First-principles data

At the r²SCAN level, YCu4Ga8 [I4/mmm] shows a product of resistivity and electron mean free path along the least favourable axis of 14.2 ×10⁻¹⁶ Ω m².
According to r2SCAN+rVV10, C11H13NO [P21] has a bulk-to-shear modulus ratio of 2.02, a compressional wave velocity of 3.76 km s⁻¹, a transverse wave speed cT of 2.05 km s⁻¹, a Debye sound velocity vD of 2.29 km s⁻¹, a Debye temperature TD of 334 K and a lower limit of lattice thermal conductivity of 1.0 W/m·K.
According to r2SCAN shifted to the HSE06 gap, ZnInAlO4 [Cmcm] has a direct optical absorption onset E_onset at 1 μm⁻¹ of 3.82 eV, a calculated absorption onset relative to the band gap of 0.49 eV, a direct optical absorption onset E_onset at 10 μm⁻¹ of 5.09 eV, an optical absorption coefficient for vertical transitions at a wavelength of 589 nm of 0.00 per μm and a η_max of an ideal 0.5 μm thick solar cell (direct transitions only) of 0.2 %.
According to r2SCAN+rVV10, C8H12MnN10O2 [Cc] has a volume per atom of 9.7 Å3/atom.
At the r²SCAN level, AcCuS2 [P21/c] shows a formation energy from the elements of -1.69 eV per atom.
According to r²SCAN, CaPd2Sn [P63/mmc] has a volume per atom of 20.7 Å3/atom.
According to r2SCAN+U, Ca3CeV4O12 [Pm] has a Ca 3d partial density of states at the Fermi level per eV per Ca atom of 0.006, a Ce 5d partial density of states at the Fermi level per eV per Ce atom of 0.015, a Ce 4f partial density of states at the Fermi level per eV per Ce atom of 1.50, a V 3d partial density of states at the Fermi level per eV per V atom of 0.38 and an O 2p partial density of states at the Fermi level per eV per O atom of 0.036.
At the r²SCAN level, Pd3Te2 [Cmcm] shows an elastic modulus c11 of 155 GPa, an elastic modulus c12 of 82.9 GPa, an elastic modulus c13 of 104 GPa, an elastic modulus c22 of 141 GPa, an elastic modulus c23 of 101 GPa and an elastic modulus c33 of 173 GPa.